DFT results

an unsupported (001) nanosheet comprising 6 cationic layers of orthorhombic Pca21-Hf0.5Zr0.5O2 (polar axis c, Hf and Zr in alternating planes, 1×2 cell, with 2 OH⁻ on the positive face and 2 H⁺ on the negative face, doped with 1 Ca for Hf and 1 O vacancy per 53 Å² cell, dopants in the outermost cation layer at the negative face) was studied in r2SCAN+rVV10 (remark: not checked against measurements), where its ECN_av(Ca) equals 4.8, its mean Ca–ligand bond length equals 2.352 Å, its mean net atomic charge of Ca from Bader analysis equals 1.62 e, its minimum Ca–oxygen vacancy separation equals 1.72 Å and its mean change in the vectors of bonds distant from the dopant sites equals 0.01 Å.